Simulation summary

formula	space group	functional	remark	bulk over shear modulus	longitudinal sound speed [km/s]	transverse sound speed [km/s]	mean sound speed [km/s]	Debye temperature [K]	minimum lattice thermal conductivity [W/(m K)]
Rb4H2S	I41/amd	r²SCAN+rVV10	-	1.83	3.07	1.73	1.92	180	0.36
La2 O4 Pt1	Cmce, #64	r2SCAN meta-GGA	-	4.65	4.67	1.91	2.16	260	0.77
C8H8FNO	Cc, #9	r²SCAN+rVV10	-	2.74	3.69	1.83	2.05	289	0.92
HfIrZn2	Pmmn	r2SCAN meta-GGA	metallic, and in good metals electrons carry most of the heat	2.67	4.17	2.09	2.34	280	0.75
La2 Mn1 Rh1 Si4	Amm2, #38	r2SCAN meta-GGA	metallic, and in good metals electrons carry most of the heat	1.62	5.68	3.31	3.67	408	0.96
Cu3 Nb1 S1 Se3	R3m, #160	r2SCAN meta-GGA	-	1.55	3.79	2.23	2.47	262	0.58
La6Ag2Zn	P-3m1	r2SCAN meta-GGA	metallic, and in good metals electrons carry most of the heat	2.64	2.99	1.50	1.68	160	0.34
Al3 Hf3 Pd2 Rh1	P-62m, #189	r2SCAN meta-GGA	metallic, and in good metals electrons carry most of the heat	4.22	4.54	1.93	2.18	251	0.70
Hf1 Ir2 La1 Sc1	I-4m2, #119	r2SCAN meta-GGA	metallic, and in good metals electrons carry most of the heat	12.8	3.49	0.93	1.06	112	0.38
Sn2P2S6	Pc	r2SCAN meta-GGA	-	1.45	2.92	1.75	1.94	198	0.42
SrTcO3	Pm-3m	r2SCAN meta-GGA	-	1.99	7.15	3.92	4.37	562	1.6
Ag2 O11 Te4	P-1, #2	r2SCAN meta-GGA	-	2.29	4.68	2.46	2.75	346	0.96